DFT results

a-Hf$_2$Si$_2$O$_5$N$_2$, reaction Hf-O + HBr → Hf-Br + H-O of one molecule with one Hf-O bond, at one 2.27 Å bond picked as typical, with the attacked Hf bonded to 5 O and 2 N, and the leaving O to 3 Hf at angles of 101° and 106° to the bond, before the molecule comes by r²SCAN+rVV10 (remark: a learned potential made the glass) => attacked-Hf Bader charge 2.56 e, leaving O Bader charge -1.28 e